Computed values

We ran DFT-PBE on ordered MnS0.5Te0.5 (Cm) and found that its average Mn-site bond length (4 nearest neighbors) is 2.602 Å.
When ordered Mg0.5Cd0.5MnO2 (Pm) is calculated with DFT-PBEsol, the average Mn-site bond length (4 nearest neighbors) is 2.034 Å.